## Ba4N12Te (R-3)
HSE06 results
computed electronic band gap Eg with SOC included: 0.00 eV